DFT results

formula, space group, case, theory, remark, result
gas-phase reaction CH2F2 → CH2F + F, -, -, a collision-limit estimate on ωB97M(2)//PBE0-D3(BJ) with Lindemann falloff, not checked against measurements, log10 of the upper-bound first-order rate constant (s⁻¹) at 300 °C under 100 Pa of N2 -30.8
isolated Mo adatom on 1 ML pseudomorphic Nb/Mo(110), -, -, DFT (PBEsol), not checked against measurements; the added element's arrangement is assumed, lowest-barrier direction's hop activation energy 0.343 eV
monoclinic ZrO2, -, "Hg_Zr defect, spin state with total moment 0 μB for defect charge 0 and 1 μB for defect charge -1, metastable form of the defect at charge -1", DD-r2SCAN, one charge is never the lowest (negative U); such values missed their lab check, "vertical transition energy for radiative electron capture, initial charge state 0 0.35 eV; E_abs for electron photoemission to the conduction band from q = -1 (vertical) 3.44 eV"
monoclinic HfO2, P21/c, "Si on Hf's site next to a vacancy of O, charge -1, spin 1/2, on the O site with 3 Hf at a mean 2.08 Å, about C1 symmetry, nucleus: Si with 2 O at 1.70 to 1.74 Å and 1 Hf at 2.75 Å, part of the defect and with the most spin", DD-PBE0 on HSE06 geometries, the isotropic part lacks core polarization, A_iso(²⁹Si) -787 MHz; axial component b of the ²⁹Si hyperfine tensor (A∥ = a + 2b) -63.2 MHz
gas-phase reaction Al(tBu)3 → AlH(tBu)2 + Me2C=CH2, -, -, ωB97M-V//PBE0-D3(BJ), not checked against measurements, reaction enthalpy ΔHr at T = 298 K 81.8 kJ/mol; ΔG_rxn at 298 K and 1 bar 22 kJ/mol; ΔG_rxn at 500 K and 1 bar -19 kJ/mol; ΔG_rxn at 700 K and 1 bar -60 kJ/mol
"rearranged form of amorphous Si3N4 with NH2 and NH, after adsorbing 3.4 HCl per nm²", -, "removal of one surface atom as SiCl4(g), 1.16 nm² cell", HSE06//r2SCAN+rVV10, "not checked against measurements; a rebuilt layer, which a real surface needn't reach; an upper bound; one patch of a glass that a learned potential made", "lowest-energy removal cost among the sites examined, any ligands taken off the surface 3.72 eV"
perovskite-type SrTiO3/LaScO3 superlattice with (111) interfaces, -, "2 and 2 cation planes in turn, stress-free, space group P1, pseudocubic axes a ≤ b ≤ c, single domain at 0 K and fixed strain", DFT-LDA, "the same calculation in r2SCAN+rVV10 missed its lab check; the cell is polar, so this may be a frozen ferroelectric's response; omits the quantum motion that keeps real SrTiO3 non-polar", "out-of-plane dielectric constant between fields of ±1 MV/cm 48.1; polarization induced by 1 MV/cm (normal to the layers, in the stiffer sense) 4.09 μC/cm²; energy density stored at 1 MV/cm (normal to the layers, in the stiffer sense) 2.02 J/cm³; polarization induced by 1 MV/cm (normal to the layers, in the softer sense) 4.25 μC/cm²; energy density stored at 1 MV/cm (normal to the layers, in the softer sense) 2.13 J/cm³"
bare TiN(100), -, "MoCl5 adsorbed on a full inhibitor layer of trimethoxy(phenyl)silane (bound by SiPh(OMe)3 → SiC8H11O2* + CH3O*; 1.1 per nm²), less one molecule per cell,, 1.78 nm² cell", transition-state theory on rev-vdW-DF2//r2SCAN+rVV10, not checked against measurements; with estimated vibrations, "Arrhenius activation energy Ea,des for desorption of the intact molecule, T = 400 °C 6.13 eV; log10 of the rate constant for non-dissociative desorption in s⁻¹ at 250 °C -39.8; log10 of the rate constant for non-dissociative desorption in s⁻¹ at 400 °C -26.6; log10 of the rate constant for non-dissociative desorption in s⁻¹ at 550 °C -18.3"
Σ17 (223)[1-10] symmetric tilt grain boundary in rock-salt TaC, -, -, PBEsol + Landauer transport, the same calculation in r2SCAN missed its lab check on pure metals' clean boundaries, "AR 1.20 fΩ m²; mean electron reflectivity 57.6 %; area-normalised Landauer conductance, G/A 0.4779 ×10¹⁵ S/m²"
"aqueous cleavage of the Sn-O bond of Sn(OH)3-OGa(OH)2(H2O) (a cluster model of an oxide of In, Ga, Zn or Sn, such as IGZO or ITO) by HF2⁻", -, "3 added explicit waters, c(etchant) = 1 mol/L, via initial addition of the new group to the metal", B3LYP-D4/C-PCM, "this method missed its lab check; the metal has fewer neighbors than in many solids, so may react far more easily than its film; the metal may hold too few waters; ωB97M-V's barriers on metals are below measured ones; forms with a further bridge, which can be much lower, were left out", rise in G at 25 °C evaluated between the same two points as the ωB97M-V barrier 42.2 kJ/mol
wurtzite GaN, P63mc, "S on N's site next to interstitial N, charge 0, atom: Ga with 3 N at 1.91 to 1.92 Å and 1 S at 2.16 Å, 2.2 Å from the defect", HSE06 ΔSCF on r2SCAN geometries, "such values missed their lab check, which had only other elements", Ga 2p core-level shift (CLS) referenced to the ideal bulk crystal 0.16 eV
"heavily carbon-doped silicon (Fd-3m, 3.12% of sites substituted, 1.5×10²¹ cm⁻³)", -, "periodic neutral impurities, r2SCAN lattice of the undoped host, spin-orbit coupling neglected", HSE06 on r2SCAN geometries, not checked against measurements, doping-induced valence band edge shift (aligned at the host cores) 0.004 eV; Bloch spectral weight of the VB edge 93 %; fraction of the valence band edge state on carbon 2.7 %; EC(doped) − EC(undoped) with the host cores aligned 0.022 eV; remaining spectral weight at the bottom of the conduction band 95 %; proportion of the CBM wavefunction residing on C 2.7 %
the gas-phase reaction [HfF4]2 → 2 HfF4, -, -, r2SCAN-D4//PBE0-D3(BJ), not checked against measurements, dissociation enthalpy ΔH at 298 K 97.3 kJ/mol
step c-[CH(O)CH2CH2CHCHCH2CH2CH](ad) → cod(ad) + O(ad) on the (211) facet of Rh, -, "cod: 1,5-cyclooctadiene", rev-vdW-DF2, -, "O–C distance in the transition state, breaking bond 1.97 Å; absolute value of the transition-state imaginary frequency, frozen slab 466 cm^-1; transition-state net Bader charge of the adsorbate -0.57 e; ZPVE correction to the forward barrier height -0.01 eV"
a-HfO2/a-In3GaZn2O8 stack, -, O atom (bonded to 3 Hf at 2.12 to 2.34 Å; 3.5 Å from the defect's centre; 2.1 Å into the amorphous HfO2 from the interface) at an O vacancy (charge +2; 4.4 Å into the amorphous HfO2 from the interface) in a stack, HSE06 ΔSCF, atoms' shifts narrowly missed their lab check; one small model of the interface; includes a wider rearrangement of the stack; atoms move off their sites; the defect has rebonded away from its first site, O 1s core-level shift relative to the same atom in the defect-free structure 1.12 eV
ZnO, P63mc, "(10-10) inversion domain boundary with the IDB* structure, 3% tensile strain normal to the plane, including the work done against the constant normal stress", r2SCAN meta-GGA, -, normal displacement across the fault (positive for expansion) 0.06 Å
isolated neutral Al–As atom pair, -, "lowest state found, V(r)/(Z_1Z_2e²/4πε_0r)", scalar-relativistic r2SCAN, not checked against measurements, Coulomb screening function at an internuclear distance of 0.2 Å 0.265; Coulomb screening function at an internuclear distance of 0.25 Å 0.208; Coulomb screening function at an internuclear distance of 0.3 Å 0.163; Coulomb screening function at an internuclear distance of 0.35 Å 0.129; Coulomb screening function at an internuclear distance of 0.4 Å 0.103; Coulomb screening function at an internuclear distance of 0.45 Å 0.0840
alpha-Al2O3, R-3c, "H_i-N_O complex, charge +1, spin 1/2, about C1 symmetry, nucleus: O with 4 Al at 1.86 to 2.00 Å, 2.68 Å from the atom with the most spin", r2SCAN on HSE06 geometries, -, quadrupolar coupling constant χ of oxygen-17 1.93 MHz; N↑ − N↓ in the atom's Voronoi cell 0.042 electrons
amorphous In-Ga-O with In:Ga = 1:1, -, "O atom (neighbours Ga at 1.92 Å (which has 5 O), In at 2.12 Å (5 O), In at 2.21 Å (6 O), In at 2.44 Å (4 O); 2.79 Å from the defect) at an O vacancy (charge +1; the missing O was bonded to 2 In and 1 Ga; nearest metals In at 2.1 Å, In at 2.3 Å, Ga at 3.3 Å, In at 3.4 Å and In at 3.6 Å)", HSE06 on r2SCAN geometries, a learned potential made the glass; it may ionize in a larger cell; this form is never the stable one in HSE06, spin-up minus spin-down s-electron count in the atomic PAW sphere 0.017 electrons; p-electron spin moment of the atom within its PAW sphere 0.037 electrons
Pt2CuIn, P4/mmm, crystal structure from r2SCAN, HSE06 + Boltzmann transport with a constant mean free path, the same calculation in r2SCAN missed its lab check, apparent carrier density 1/(e·abs(⟨RH⟩)) at 295 K 2.02 ×10²² cm⁻³; μH/λ at 295 K (mean free path λ in nm) 2.26 cm²/(V s)
reactant complex of the gas-phase oxidative addition Ir(MeCp) + CH3CH2I → Ir(C2H5)(MeCp)I, -, triplet spin state, ωB97M-V//ωB97X-D3(BJ), not checked against measurements; strong spin-orbit coupling is left out, enthalpy at 298 K with respect to the infinitely separated reactants -141.0 kJ/mol
"HfO2:(Al,F) in the polar Pca2₁ phase, 6.25% cation-site Al and 3.12% anion-site F", -, "no applied stress, Hf30Al2O62F2 quasirandom supercell (one configuration), homogeneous reversal via polar-spacer layer interchange", r2SCAN meta-GGA, the same calculation in r2SCAN+rVV10 missed its lab check; real films switch at far lower fields, "homogeneous-switching coercive field from the path's steepest slope, forward 15.5 MV/cm; theoretical intrinsic coercivity from the steepest slope of the polarization-reversal path, backward 15.9 MV/cm"
"Ge:Sn (Fd-3m, [Sn] = 2.0×10²⁰ cm⁻³, 0.463% of Ge sites)", -, "periodic dopants in the neutral charge state, undoped r2SCAN lattice vectors, spin-orbit effects omitted, bottom of the conduction band taken at L", LAK on r2SCAN geometries, not checked against measurements, doping-induced valence band edge shift (aligned at the host cores) 0.006 eV; Bloch spectral weight of the VB edge 100 %; fraction of the valence band edge state on tin 0.8 %; EC(doped) − EC(undoped) with the host cores aligned 0.006 eV; remaining spectral weight at the bottom of the conduction band 100 %; proportion of the CBM wavefunction residing on Sn 0.4 %
gas-phase reaction SiH3(NSi2H6) + NH3 → SiH3(NH2) + disilazane, -, NSi2H6: disilylamido, CCSD(T)//PBE0-D3(BJ), not checked against measurements, reaction enthalpy ΔHr at T = 298 K 16.8 kJ/mol